Formula & System & Functional & Result \\
\hline
SiF3* on Co/Si-terminated CoSi(100) & - & rev-vdW-DF2 & nearest surface Co distance from adsorbate Si 2.22 Å; d_max(F-Si) within the adsorbate 1.62 Å \\
cyclo[C(CH2CH3)(SiCl)CHCHCHCH]* on Si-terminated CoSi2(111) & - & rev-vdW-DF2 & nearest surface Co distance from adsorbate Si 2.23 Å; shortest bond between an Si atom of the adsorbate and an Si atom of the surface 2.38 Å; nearest surface Si distance from adsorbate C 1.99 Å; maximum C–C bond distance in the adsorbate 1.59 Å; r(C–Si) within the adsorbate 1.93 Å; r(Si–Cl) within the adsorbate 2.10 Å \\
SiH2 adsorbed on bare Co(0001) & coverage 1.19 per nm², intact & r2SCAN+rVV10 & minimum Si-Co distance between adsorbate Si and surface Co 2.21 Å; minimum H-Co distance between adsorbate H and surface Co 1.60 Å; largest change in d(Si–H) from the free to the adsorbed molecule 0.196 Å \\